[r2SCAN meta-GGA] orthorhombic ordered W0.25Mo0.75Si2 (C222): bulk modulus = 225 GPa